compound  space group  case  functional  substitution energy E_sub [eV]
Mg3RuZn8  P3m1  cadmium dopant on a magnesium site (next to 1 Mg, 3 Ru and 12 Zn), 1 out of 9  SevenNet-0 (machine-learned potential)  0.67